Simulation summary

r2SCAN meta-GGA predicts that amorphous Si84Al10B6 oxide (remark: a learned potential made the glass) has a DC dielectric constant of 3.98.